Calculations on Y3PbC (Pm-3m) (+0.8% biaxial strain in the (110) plane) with r²SCAN yield a volume of 23.9 Å3/atom.
Calculations on Tl3ErV2O8 (P-3m1) with GGA-PBEsol yield a net magnetic moment μ of 0.21 Bohr magnetons per atom.
With r²SCAN, we obtain for RbTlSc2Te4 (P-6m2) a computed minimum direct band gap of 1.417 eV.
Calculations on K2AlGaSe4 (C2) (C2 order with 33% unlike pairs) with HSE06 yield a computed energy gap of 3.58 eV.
With GGA-PBEsol, we obtain for ZrNi2Si2 (I4/mmm) a computed energy gap of 0.00 eV.
With GGA-PBEsol, we obtain for RuPt4Zn (P4/mmm) a near-Fermi-level density of states (DOS, window half-width ≈ 0.2 eV) of 0.829 states/eV per atom, a polycrystalline shear modulus in the Voigt-Reuss-Hill approximation of 106.2 GPa, an aggregate Young's modulus Y (VRH) of 281.1 GPa, a c11 of 442.1 GPa, a c12 of 156.1 GPa and a c13 of 209.8 GPa.
With DD-PBE0, we obtain for C11H15CuCl2N2O2 (P1) (at 2 GPa) a computed minimum direct band gap of 2.331 eV.
With SevenNet-0 (machine-learned potential), we obtain for Cd7ZnS6Se2 (P3m1) a volume of 26.4 Å3/atom.